| Formula | Symmetry | Case | Method | Remark | Result | experiment |
|---|---|---|---|---|---|---|
| GeSi5N8 | I-4 | Sb_Si center (site 2 of 2), 1 in 10 | HSE06+D3(BJ) | - | calculated largest spacing between adjacent energy levels near the Fermi level 1.562 eV; calculated highest occupied to lowest unoccupied eigenvalue gap 0.726 eV; M_tot per cell 0.996 Bohr magnetons; largest local magnetic moment (spin contribution) 0.174 Bohr magnetons | - |
| ZrTiO4 (zirconium titanate) | Pmn2_1 | (100) face, 5.8 Å film | DFT (PBEsol) | - | average distance from each atom to its closest neighbor 1.837 Å; vertical distance between the film's topmost and bottommost nuclei 5.116 Å; shortest interatomic contact 1.799 Å | - |
| SOD-magnesia(001) surface | - | 9.4 Å film | DFT (PBE) | - | IP 4.39 eV | MgO (Fm-3m): ionisation energy = 9.1 eV (UPS) |
| Cd2Al5 | I4/mmm | - | PET-OMat-S (machine-learned potential) | without LO-TO splitting | highest-frequency Γ mode without LO–TO splitting 285 1/cm | - |
| B3PN2 | Cmc2_1 | - | HSE06@PBE | - | calculated band gap 4.11 eV | - |
| Al3PAs2 | I-4m2 | Ga_Al center (next to 4 As), 1 in 15 | r2SCAN meta-GGA | - | substitutional energy 0.37 eV | - |
| AlVTe4 | P2/m | 2D sheet, 1 layer | DFT-LDA | - | electron work function 5.12 eV | - |
| PtNiGe2 | Pmn2_1 | - | DFT (PBEsol) | - | DOS within ~0.4 eV of EF 0.326 states/eV per atom | - |
| 2H-SnS2 | P-3m1 | sheet, 2 layers | PBE+D3(BJ) | - | E_vac − E_CBM 5.20 eV | SnS2 (P-3m1): electron affinity = 4.16 eV (single crystal, 300 K, slight surface contamination, possible band bending, XPS and IPES) |
| HfSTe | C2/m | 2D sheet, 1 layer | PBE+D3(BJ) | - | calculated band gap 0.00 eV | - |
| Cs2AgGaCl6 | P-3m1 | - | DFT (PBE) | - | average volume per atom 31.8 Å^3/atom | - |
| thenardite (sodium sulphate) | - | (010) face, 7.3 Å film | HSE03 | - | E_vac − E_CBM 1.84 eV | - |
| CuZr2 | - | film, in (001) orientation,, about 11 Å thick, with Hf for the outermost Zr | optB86b-vdW | - | magnetic moment per atom 0.32 μ_B/atom | - |
| Li2HCl | R-3m | (10-10) surface, 3.8 Å film | PBE+D3(BJ) | - | calculated Eg^dir 3.922 eV | - |
| CsZnBP2O8 | P-1 | - | r2SCAN meta-GGA | doubtful: it includes the strain energy of another functional's geometry | E_f -2.36 eV per atom | - |
| Sc2BiO4Cl | P4/mmm | - | DFT (PBEsol) | - | lattice parameter along the a axis 3.890 Å; c 9.244 Å | - |